DFT results

- Ba2NiWO6 (Fm-3m): r2SCAN+U first-neighbor distance r(W–O) 1.93 Å, first-neighbor distance r(Ni–O) 2.11 Å, first-neighbor distance r(Ba–O) 2.86 Å